Computed values

## amorphous SiO2 with 1.4 free OH per nm², etch step (*O)3Si(OH) + HCl(g) → (*O)2SiCl(OH) + *OH (HCl breaking the Si-O back bond), at the Si that starts bonded to O at 1.62, O at 1.64, O at 1.64 and O at 1.66 Å, whose 1.66 Å bond breaks, 1.45 nm² cell
r2SCAN+rVV10 results
remark: one patch of a glass that a learned potential made; one site of one small amorphous model; other bonds change too; the surface is metastable, as it has a lower form; so low a frequency is only rough
TS imaginary frequency (lower bound): 132 cm-1

## 4H-SiC (P6$_3$mc, hexagonal), Hf in an interstitial position (Hf$_{\mathrm{i}}$), minimum-energy geometry along the jump path
HSE06 results
remark: a rival form or path lies close; not checked against measurements
charge-state +4 relaxation volume, Fermi level pinned to the valence band edge: 18.8 Å3
relaxation volume in charge state +4 with the Fermi level at the conduction band minimum: 20.3 Å3

## host Zn-O bond close to the interface of an amorphous HfO$_2$ film on amorphous In$_3$GaZn$_2$O$_8$, 0.9 Å into the amorphous HfO2 from interface 1, total charge 0, reaction: among the atoms of Zn-O + HF, a step that breaks O-H and Hf-O and forms Zn-O, O-Hf and O-H
RPBE results
remark: one path at one site in one model; not checked against measurements
reaction energy, ΔE: -0.52 eV

## indium zinc oxide (amorphous, 1 In per 3 Zn), O atom (bonded to 1 In and 3 Zn; 3.54 Å from the defect) at an O vacancy (charge +2; the missing O was bonded to 3 In and 1 Zn; nearest metals In at 2.0 Å, In at 2.2 Å, In at 2.6 Å, Zn at 2.8 Å and Zn at 2.9 Å)
r2SCAN results
remark: not checked against measurements; a learned potential made the glass; includes a lasting rearrangement of the glass; without the cell's charged background, about 0.2 eV higher per unit of positive charge; with the core hole its sign may differ
initial-state O 1s core-level binding energy shift relative to the O average in the defect-free film: 0.00 eV
O 1s BE shift (initial state only, same atom, defective minus pristine): 0.01 eV

## amorphous HfO$_2$ with 6.7 OH per 100 Å² of surface, reaction OH* + benzotriazole → C6H4N3* + H2O, 1.19 nm² supercell, gas pressure 10 Pa
transition-state theory on r2SCAN+rVV10 results
remark: this method missed its lab check on sticking probabilities; a lower path may exist; one patch of a glass that a learned potential made; other bonds change too
activation energy for reaction out of the adsorbed state from the Arrhenius equation at 250 °C: 0.30 eV
log10 of the pre-exponential factor for the reaction from the adsorbed state in s⁻¹ at 250 °C: 13.3
common logarithm of the forward reaction rate coefficient (per second, from the adsorbed state) at 250 °C: 10.5
log10 of forward reaction events per site per second at 250 °C, disregarding the reverse reaction: 4.3

## elementary step RuH$_2$(PF$_3$)* → RuH(PF$_3$)* + H* on the Ru/Si-terminated (110) surface of RuSi in the CsCl structure type
harmonic transition-state theory on RPBE//rev-vdW-DF2 results
base-10 logarithm of the forward reaction rate constant in s⁻¹ at 200 °C: 7.3
base-10 logarithm of the forward reaction rate constant in s⁻¹ at 300 °C: 8.3
base-10 logarithm of the forward reaction rate constant in s⁻¹ at 400 °C: 9.0
common logarithm of the rate constant of the back reaction in s⁻¹ per site, at 300 °C and unit coverages: 10.0

## CF$_4$(ads) on surface-fluorinated α-phase Al$_2$O$_3$(0001) with 15.3 bridging F per 100 Å², adsorbed as the whole molecule, 0.73 per square nanometre
HSE06-D3//r2SCAN+rVV10 results
remark: not checked against measurements
E$_{slab}$+ads − E$_{slab}$ − E$_{ads}$,free: -0.15 eV

## C solute atom at a CSL interface of Mo(110) and Ti(0001), area per solute 1.05 nm², surface cell ratio 15:14, relative rotation 0.4°, residual Ti strain 1.4% / -0.6%
r2SCAN results
remark: this method missed its lab check; an idealized interface, with no sites tried inside the Ti; the partner has distorted; the host has moments that may be an artifact
Rice-Wang change in cleavage work per impurity atom (negative when embrittling), impurity left on the Mo side of the cleaved interface: 1.17 eV
solute-induced change in work of separation, with the solute on the Mo side after fracture: 0.18 J m-2

## zinc-blende SiGe (F-43m), Y on Si's site, an ordered alloy, net spin 1 μB at charge 0 and 0 μB at charge -1
HISS results
remark: such values missed their lab check
E(q = 0, R$_{eq}$ of q = -1) − E(q = 0, R$_{eq}$ of q = 0): 0.21 eV
electron–phonon coupling strength (Huang–Rhys factor) in charge state 0, from the geometry of charge state -1: 27
ħΩ (charge 0, 0/-1 configuration coordinate): 8 meV
E(q = -1, R$_{eq}$ of q = 0) − E(q = -1, R$_{eq}$ of q = -1): 0.12 eV
electron–phonon coupling strength (Huang–Rhys factor) in charge state -1, from the geometry of charge state 0: 11
ħΩ (charge -1, 0/-1 configuration coordinate): 10 meV

## MoO2(acac)2 adsorbed on Mo(321), acac: acetylacetonate
RPBE//rev-vdW-DF2 results
remark: the same calculation in rev-vdW-DF2 missed its lab check; some starts fell apart, so it may be short-lived
chemisorption or physisorption energy (negative if bound): -3.27 eV
formation energy w.r.t. Mo(s) + CH$_4$(g) + H$_2$O(g) + H$_2$(g): 8.99 eV

## a-InGaZnO$_4$ functionalized with OH at 6.9 groups/nm², surface Ga atom (bonded to 5 O; 4.4 Å below the adsorbate-free surface's top heavy atom) beside intact adsorbed Si2Cl6, areal coverage of 0.86 per square nanometer
r2SCAN on r2SCAN+rVV10 geometries results
remark: one small patch, and a learned potential made the glass; the surface is metastable, as it has a lower form; at best metastable, as a reacted form is lower; a bond of the surface opens
ground-state QTAIM charge of Ga: 1.92 e
final-state partial charge on Ga from Bader analysis, including the charge of the core hole: 2.31 e

## gaseous LaCl3(SMe2), name: trichloro(dimethyl sulfide)lanthanum
PBE0-D3(BJ)//ωB97X-D3(BJ) results
remark: not checked against measurements
ionization energy without geometry relaxation: 9.93 eV
IP_ad: 8.72 eV
vertical first electron affinity: 0.35 eV
adiabatic electron affinity E$_{ea}$: 0.82 eV
vertical detachment energy (VDE) of the anion: 1.25 eV

## activated complex in the gas-phase conversion of HfCl$_4$ and Si(OH)$_2$(OSiH$_3$)$_2$ into Hf(OSi(OH)(OSiH$_3$)$_2$)Cl$_3$ and HCl, singlet path; second reactant: a molecular model of a geminal silanol; surface modeled: silica
ωB97X-D3(BJ) results
remark: another of the model's groups binds in the highest saddle, which may lie too low
magnitude of the imaginary wavenumber: 471 cm-1
additional inter-reactant Hf–O bond distance: 2.32 Å
MBO(Hf–O) for the additional bond between reactants 1 and 2: 0.31
sum of Hirshfeld charges on the atoms of the first reactant: -0.03 e

## a-InGaZnO (In:Ga:Zn = 1:1:2), O atom (neighbours Ga at 1.82 Å (which has 4 O), Zn at 1.89 Å (4 O), Zn at 1.92 Å (3 O); 2.69 Å from the defect) at interstitial H (charge 0; as H on metal; nearest metals Zn at 1.6 Å, Zn at 2.1 Å, Zn at 2.8 Å, Zn at 3.2 Å and In at 3.3 Å)
HSE06 on r2SCAN geometries results
remark: a learned potential made the glass; the structure isn't a minimum in HSE06; this form is never the stable one in HSE06
oxygen-17 isotropic hyperfine coupling (HFC): -43.5 MHz
smallest-magnitude principal value of the ¹⁷O hyperfine tensor: -31.2 MHz
intermediate-magnitude ¹⁷O A-tensor principal component: -31.3 MHz
principal ¹⁷O hyperfine coupling constant of largest magnitude: -68.1 MHz

## rocksalt-structured MgO/BeO superlattice with (111) interfaces, (m, n) = (5, 1) cation layers, stress σ = 0, space group C2/m
r2SCAN+rVV10 results
remark: not checked against measurements
effective coordination number (ECN) of beryllium: 3.6
maximum displacement d$_{max}$ of Be from its ideal site: 0.88 Å
maximum displacement d$_{max}$ of O from its ideal site: 0.75 Å

## SiH2F2 adsorbed on Si-terminated tetragonal WSi2(112)
r2SCAN+rVV10//rev-vdW-DF2 results
remark: the same calculation in rev-vdW-DF2 missed its lab check
chemisorption or physisorption energy (negative if bound): -0.27 eV
formation energy E$_f$ with respect to gaseous HF, SiH$_4$ and H$_2$: -2.88 eV

## Ta (Im$\bar{3}$m, cubic), relaxed [100] tensile loading at a fixed hydrostatic pressure of −2 GPa, stress and strain measured from equilibrium at that pressure
r2SCAN results
minimum acoustic wave modulus ρv_min² (15% strain in tension): 12.9 GPa

## gas-phase dissociation FeCpH⁺ (rearranged) → FeCp + H⁺
ωB97M-V//ωB97X-D3(BJ) results
remark: not checked against measurements; a ground state's spin is unsure
energy change on dissociation at 0 K: 9.09 eV

## gallium zinc oxide (amorphous, 1 Ga per 5 Zn), nearest metal to an H on metal at an O vacancy holding one H (charge +1)
r2SCAN ΔSCF results
remark: not checked against measurements; a learned potential made the glass; without the cell's charged background, about 0.2 eV higher per unit of positive charge; some sites include a lasting rearrangement of the glass
Zn 2p XPS binding-energy shift from the element's average in the defect-free film (mean over 4 Zn-occupied sites): 0.35 eV
Zn 2p XPS binding-energy shift from the element's average in the defect-free film (lowest of 4 sites occupied by Zn): 0.05 eV
E$_b$(Zn 2p, highest of 4 Zn sites) − E$_b$(Zn 2p, defect-free film mean): 0.70 eV

## bulk In2O3 (Ia-3), etch reaction 1/2 In2O3(s) + 3 Hacac(g) → In(acac)3(g) + 1.5 H2O(g)
r2SCAN+rVV10 results
overall energy of reaction per atom etched: 0.11 eV

## Be + B system (two neutral atoms in free space), b = 0 trajectory on the lowest electronic state found, as a function of relative translational energy
scalar-relativistic Hartree-Fock results
remark: not checked against measurements
distance of closest approach r$_0$ at E = 1 eV: 1.383 Å
distance of closest approach r$_0$ at E = 3 eV: 1.253 Å
distance of closest approach r$_0$ at E = 10 eV: 1.037 Å
distance of closest approach r$_0$ at E = 30 eV: 0.730 Å
distance of closest approach r$_0$ at E = 100 eV: 0.4501 Å
distance of closest approach r$_0$ at E = 300 eV: 0.2828 Å

## GaN (P63mc) with O on 1.39% of the N sites (6.1×10²⁰ cm⁻³), periodic array of neutral dopants, at the undoped r2SCAN lattice, no spin-orbit coupling
r2SCAN results
remark: the same calculation in HSE06 missed its lab check
BM shift (undoped host, RBA, same electron density n): 1.088 eV
electron optical mass (pristine host, rigid-band model, same carrier concentration): 0.370 mₑ
unscreened plasma energy of the undoped host in the rigid-band approximation at the same electron concentration: 1.51 eV

## amorphous Ga$_2$O$_3$, Ga atom (bonded to 4 O at 1.78 to 1.95 Å), pristine, quenched model 2
r2SCAN with semicore states results
remark: such values missed their lab check; a learned potential made the glass
C_Q(⁷¹Ga): 26.4 MHz

## N_O in amorphous In-Ga-Zn-O (In:Ga:Zn = 2:2:1), O site originally coordinated by two Ga at 1.86 and 1.92 Å and one In at 2.17 Å
r2SCAN results
remark: a learned potential made the glass; not checked against measurements, and a related check on crystals missed; a single hole may be bound too weakly; one site in one model
correlation energy U including structural relaxation: 0.39 eV

## β-Si$_3$N$_4$(0001) (surface coverage per nm²: 6.0 Cl, 6.0 NH), Mo(CO)6 adsorbed, 1.50 nm² periodic slab model
r2SCAN+rVV10 results
minimum interatomic distance between O of the adsorbed molecule and Cl of the substrate surface: 3.37 Å
net Bader charge of the adsorbed molecule: -0.02 e

## gas-phase reaction P(iPr)Cl2 → PCl2 + iPr
PBE0-D3(BJ) results
r(P-C), leaving ligand, reactant geometry: 1.849 Å
summed Wiberg-Mayer bond order to the departing ligand: 0.94
relaxed force constant of the dissociating bond: 250 N/m
q$_{Bader}$(LG), reactant (LG = leaving group): -0.36 e
D$_e$ to unrelaxed fragments: 310 kJ mol⁻¹

## near-surface diffusion of atomic O into the Ru(10$\bar{1}$0) slab, O coverage 1.4 atoms/nm², from the most stable surface site to the most stable subsurface site up to 2.15 Å deep
RPBE + harmonic transition-state theory on rescaled rev-vdW-DF2 geometries and vibrations results
base-10 logarithm of the rate constant in s⁻¹ at 200 °C: -27.9
base-10 logarithm of the rate constant in s⁻¹ at 300 °C: -20.9
base-10 logarithm of the rate constant in s⁻¹ at 400 °C: -15.9

## gaseous NbO, name: niobium monoxide
binary-encounter-Bethe (BEB) theory on Hartree-Fock orbitals with an ωB97M-V threshold results
remark: not checked against measurements; Hartree-Fock's electronic state may differ from DFT's
σ$_{max}$ (total electron-impact ionization): 6.87 Å²
electron energy at which the ionization cross section peaks: 66 eV

## Y + In system (two neutral atoms in free space), lowest electronic state found, unrestricted calculation
scalar-relativistic MP2 results
remark: unlike r2SCAN's
net number of unpaired electrons at 0.4 Å: 0.00
net number of unpaired electrons at 0.45 Å: 4
net number of unpaired electrons at 0.8 Å: 0.00
net number of unpaired electrons at 0.9 Å: 0.00
net number of unpaired electrons at 1.3 Å: 0.00
net number of unpaired electrons at 1.4 Å: 0.00

## an extra Ru atom in organosilicate glass (SiCOH) with CH2 as a quarter of its bridges, charge +1, Fermi level at mid-gap, mean over cells' lowest sites
DD-PBE0 on r2SCAN geometries results
remark: not checked against measurements; the glass is a bond-switching model
insertion energy relative to an isolated Ru atom: -1.23 eV

## the gas-phase dissociative electron attachment e⁻ + TeBr2 → TeBr + Br⁻
B2GP-PLYP-D3(BJ)//ωB97X-D3(BJ) results
remark: not checked against measurements
thermochemical threshold at 0 K: -1.22 eV

## nickel substituted for silicon at the (101) twin boundary in MnP-structured NiSi, with 0.99 solute atoms per square nanometre
r2SCAN results
remark: not checked against measurements; a lower structure may exist
E$_{seg}$ (best site, relative to the matching site in bulk NiSi, negative if bound): -0.28 eV